When isolated Co atom on a suspended pristine 1H-NbS₂ monolayer (transition-state structure for through-plane migration across the sheet) is calculated with rev-vdW-DF2, the absolute out-of-plane displacement from the sheet mid-plane is 0.30 Å, the QTAIM charge of Co is 0.22 e, the local magnetic moment on the Co atom from Hirshfeld partitioning is 0.00 μB, the net magnetic moment (spin) is 0 μB, the shortest Co-S distance is 2.25 Å and the shortest Co-Nb distance is 2.29 Å.
When the (30-34)[1-210] symmetric tilt grain boundary in hcp Ru is calculated with r²SCAN (remark: not checked against measurements), the W_sep is 4.83 J/m2.